DFT results

MACE-MPA-0 (machine-learned potential) gives Ti6InBi (P-6m2, no. 187) a formation enthalpy of -0.13 eV/atom.

r2SCAN+rVV10 predicts that Ta2PtAl3 (P63/mmc) has a formation enthalpy of -0.69 eV/atom.